{"compound": "gold aluminum selenide (AuAlSe2)", "space_group": "I-42d", "method": "r²SCAN+D3(BJ)", "effective mass of electrons [m_0]": 0.10}
{"compound": "Ca4AsSeSCl", "space_group": "I-4m2", "system": "+0.5% uniaxial strain along [100]", "method": "r2SCAN", "remark": "without LO-TO splitting", "highest Γ-point phonon frequency [1/cm]": 230}
{"compound": "scandium lutetium telluride (ScLuTe3)", "space_group": "Cmc21", "method": "LDA", "theoretical band gap Eg [eV]": 0.56}
{"compound": "Fe2Pd3Cu", "space_group": "P4/mmm", "method": "PBEsol", "C13 [GPa]": 165.7, "C33 [GPa]": 247.5, "C44 [GPa]": 108.8, "highest spin moment of any atom [μB]": 2.973, "Poisson's ratio (Voigt–Reuss–Hill average)": 0.326, "longitudinal sound speed in the polycrystalline material [km s⁻¹]": 5.274}
{"compound": "Ge7S5SeTe", "space_group": "R3m", "method": "PBEsol", "remark": "doubtful: the gap is so narrow that the bands may be inverted", "directionally averaged hole effective mass (harmonic mean) [m_0]": 0.399}
{"compound": "Mg4SiGeO8", "space_group": "F-43m", "method": "PBEsol", "compression modulus [GPa]": 174}
{"compound": "scandium titanium boride (ScTiB4)", "space_group": "P6/mmm", "system": "2 + 2 superlattice", "method": "PBEsol", "formation energy per atom [eV atom⁻¹]": -1.01}
{"compound": "Mg4ZnS2TeSe2", "space_group": "Cm", "method": "PBEsol", "average ε∞": 5.221, "n∞ (orientational average)": 2.285}
{"compound": "intermetallic V2Cu", "space_group": "P21/m", "method": "r2SCAN", "frequency of the lowest Γ-point optical mode (negative values denote imaginary frequencies) [1/cm]": 97.65}
{"compound": "Pb4Cd2Se5Te", "space_group": "P-3m1", "method": "PBEsol", "Voigt–Reuss–Hill shear modulus [GPa]": 26.44, "Hill Young's modulus EH [GPa]": 68.68, "C11 [GPa]": 89.35, "C12 [GPa]": 37.70, "C13 [GPa]": 44.08}
{"compound": "intermetallic HfCuAl", "space_group": "P4/nmm", "system": "on the lattice of HfCuSn", "method": "HSE06", "DOS within ~0.2 eV of EF [states/eV per atom]": 0.630}
{"compound": "gallium aluminum phosphide (Ga2AlP3)", "space_group": "P3m1", "system": "-1% biaxial strain in the (0001) plane", "method": "GFN1-xTB (tight binding)", "mean atomic volume [Å³/atom]": 21.8}
{"compound": "zinc carbodiimide", "space_group": "R-3m", "method": "PBEsol", "C44 [GPa]": 10.45, "max. Γ phonon freq. (computed cell) [1/cm]": 2073, "Poisson's ratio (Voigt–Reuss–Hill average)": 0.378}
{"compound": "ZnCd2Se3", "space_group": "Cc", "method": "PBEsol", "frequency of the lowest Γ-point optical mode (negative values denote imaginary frequencies) [1/cm]": 37.09}
{"compound": "barium palladium oxide (Ba3PdO4)", "space_group": "I4/mmm", "method": "PBEsol", "mean atomic volume [Å³/atom]": 17.6}
{"compound": "nickel palladium gold antimonide (NiPdAu2Sb8)", "space_group": "I4/mmm", "method": "HSE06", "compression modulus [GPa]": 85}
{"compound": "La2SnSi3Sb2", "space_group": "Fmmm", "method": "HSE06", "compression modulus [GPa]": 67}
{"compound": "intermetallic TiNb5", "space_group": "Cmmm", "method": "PBEsol", "remark": "without LO-TO splitting", "highest Γ-point phonon frequency [1/cm]": 222}
{"compound": "Sc2GaCu3O6", "space_group": "C2/m", "method": "vdW-DF-C09", "remark": "doubtful", "directionally averaged hole effective mass (harmonic mean) [m_0]": 3.324}
{"compound": "calcium magnesium selenide (CaMgSe2)", "space_group": "P4/mmm", "system": "-1% biaxial strain in the (100) plane", "method": "PBEsol", "ΔE vs. the undeformed cell [meV per atom]": 2.083, "mean biaxial stress (tension positive) [GPa]": -1.228}
{"compound": "TaTi2W3C3", "space_group": "P3m1", "method": "PBEsol", "frequency of the lowest Γ-point optical mode (negative values denote imaginary frequencies) [1/cm]": 40.25, "basal-plane ρe-ph at 300 K [μΩ·cm]": 32.90, "300 K lattice-scattering resistivity along c [μΩ·cm]": 37.11, "λep": 0.665, "mean free path of electrons at 300 K [nm]": 6.099}
{"compound": "CsNa2Bi", "space_group": "Pmmn", "system": "at 6 GPa", "method": "optB88-vdW", "remark": "doubtful: the result may have an error that comes from the set-up or the analysis", "frequency of the lowest Γ-point optical mode (negative values denote imaginary frequencies) [1/cm]": 81.42}
{"compound": "zirconium(IV) sulfide", "space_group": "R-3m", "system": "at 1.5 GPa", "method": "vdW-DF-C09", "mean atomic volume [Å³/atom]": 21.6}
{"compound": "InAl2BP4", "space_group": "Amm2", "method": "HISS+SOC", "theoretical smallest direct gap [eV]": 1.595}